Compound; Space group; Case; Theory; Remark; Result
Ga and La co-doped wurtzite AlN (4.17% and 4.17% of cation sites, respectively); -; 0 GPa, Al44Ga2La2N48 quasirandom supercell, single configuration; r²SCAN+rVV10; -; longitudinal sound velocity v_33^D 10.29 km/s
hexagonal MoTe2; -; yttrium on the molybdenum site (Y_Mo); hybrid DFT (HSE06); "a charge may not be stable; not checked against measurements"; "(2−/3−) level relative to the valence band maximum 1.14 eV; (2−/3−) level's depth below the conduction band minimum 0.07 eV"
interstitial H in the SiO2/Si(110) interface region; -; d = 0.0 Å into Si from interface 2, O-bonded (1) for q = +1, Si-bonded (1) for q = -1; HISS; "one site in one model; a metastable level in HSE06; its depth differs with its charge; the same calculation in HSE06 missed its lab check"; E(+1/0) − E_V, with E_V of Si 1.36 eV
clean tungsten (110) surface; -; "HfCl4 adsorbed on a full inhibitor layer of 1,2,4-triazole (bound by triazole → C2H3N3*; 2.7 per nm²), surface cell area 1.48 nm²"; r²SCAN+rVV10; not checked against measurements; adsorption energy for molecular (undissociated) adsorption, negative if favorable -1.66 eV
4H-SiC; P63mc; F on C's site, 4H polytype, charge +2, spin 1/2, on the quasi-cubic site of C, about Cs symmetry, nucleus: Si with 4 C at 1.88 to 1.92 Å, 2.9 Å from the atom with the most spin, mean of 2 alike; DD-PBE0 on HSE06 geometries; "this charge is never the stable one; the isotropic part lacks core polarization"; "Si-29 contact hyperfine constant -16.5 MHz; ²⁹Si anisotropic hyperfine parameter b (with A∥ = a + 2b) -0.75 MHz"
zinc-blende GaAs; F-43m; Y on Ga's site; DD-RSH-CAM; this charge state isn't settled; "minimum Y–As interatomic distance in charge state +2 2.76 Å; Y displacement from the ideal lattice site, charge state +2 1.08 Å; minimum Y–As interatomic distance in charge state +1 2.69 Å; Y displacement from the ideal lattice site, charge state +1 0.71 Å"
wet-etch step in which HF in water breaks the Si-Ge bond of the SiGe cluster model SiH3-GeH3; -; associative pathway, 3 additional explicit waters, etchant concentration 1 mol/L; B3LYP-D4/C-PCM; "this method missed its lab check; ωB97M-V's barriers for Ge and SiGe are far above those from measured etch rates"; G(top) − G(bottom) at 25 °C for the two points that set the ωB97M-V barrier 100.1 kJ/mol
selenium–thallium neutral-atom pair in isolation; -; head-on approach along the lowest potential curve found, at the stated c.m. energy; scalar-relativistic CCSD(T); not checked against measurements; "internuclear separation at closest approach for E = 300 eV 0.948 Å; internuclear separation at closest approach for E = 1000 eV 0.703 Å; internuclear separation at closest approach for E = 3000 eV 0.514 Å"
amorphous mixed oxide of indium, gallium and zinc in the atomic proportions 10:1:1; -; O atom (bonded to 4 In at 2.07 to 2.41 Å), non-defective cell, melt-quench realization 3; LAK on r²SCAN geometries; "such values missed their lab check; a learned potential made the glass"; C_Q(¹⁷O) 3.54 MHz
H interstitial defect in a low-density amorphous InGaZnO4 network (5.24 g cm⁻³); -; simulation cell of 168 atoms, sample ID 5; HSE06 (relaxed in HSE06); "a learned potential made the glass; not checked against measurements; the RPA puts such levels lower in energy"; "E_CBM − ε(+1/-1) for the lowest-energy site at each q (hydride only at q = -1) -0.65 eV; energy separation E_C − E_T for the +1/-1 transition between the lowest-energy sites of the two charge states -0.37 eV"
wurtzite GaN; P63mc; interstitial Zn, with the pure elements as reservoirs; hybrid DFT (HSE06); "a lower state may be missing; not checked against measurements"; "midgap formation energy 4.32 eV; thermodynamically stable charge state at E_F = E_VBM + E_g/2 2 e; charge-state +2 formation energy (E_F at the VB maximum) 1.10 eV"
Hf0.5Zr0.5O2 (Pca2₁); -; (001) film with ε_xx = ε_yy = +1% in the film plane, one quasirandom Hf16Zr16O64 supercell, monodomain, index 1 for the long axis, index 3 for the polarization direction relative to fluorite; DFT-LDA; not checked against measurements; "elastic modulus C11 379 GPa; elastic modulus C22 398 GPa; elastic modulus C33 369 GPa; elastic modulus C23 127 GPa; elastic modulus C13 117 GPa; elastic modulus C12 143 GPa"
formation of one Al adatom and one surface-bound acac ligand from Al(acac) adsorbed on Rh(111); -; acac: acetylacetonate; harmonic transition-state theory on RPBE//rev-vdW-DF2; -; "log10 of the forward rate coefficient in s⁻¹ at 200 °C -17.0; log10 of the forward rate coefficient in s⁻¹ at 300 °C -12.1; log10 of the forward rate coefficient in s⁻¹ at 400 °C -8.7; log10 of the reverse rate constant in s⁻¹ at 300 °C, per site at unit coverages 9.5"
TiAl; P4/mmm; free-standing 0.46 nm thick (111) film, indices of the four-atom cell, 2 atomic layers; RPBE on rescaled r²SCAN geometries; this method missed its lab check on elements' work functions; electron work function 4.16 eV
substitutional N at the O site in a-InGaZnO with In:Ga:Zn = 4:1:1; -; at the oxygen site with four indium nearest neighbours at 2.05, 2.18, 2.26 and 2.46 Å prior to defect formation; hybrid DFT (HSE06); "a learned potential made the glass; not checked against measurements, and a related check on crystals missed; one site in one model"; (+/−) level relative to the valence band maximum 1.85 eV
reaction cyclo[CH2CH2CH2CHCH]* → cyclo[CH2CH2CHCHCH]* + H* on Mo/Si-terminated tetragonal MoSi2(110); -; -; harmonic transition-state theory on RPBE//rev-vdW-DF2; -; "log10 of the reverse rate constant in s⁻¹ at 300 °C, per site at unit coverages 8.7; log10 of the reactive sticking probability at 300 °C -12.1"